Calculations on a Ga dangling bond (backed by three N) with Ge in place of the Ga near the interface of HfO2 on GaN(0001) (0.7 Å inside GaN from interface 1, HfO2/GaN on the (0001) Ga face) with hybrid DFT (HSE06) (remark: one site in one model; a hybrid's energy for a metal is a doubtful reference; not checked against measurements) yield a passivation reaction energy (negative if exothermic) exchanging atoms with Ge and α-Ga (Fermi level at mid-gap of GaN) of 1.20 eV.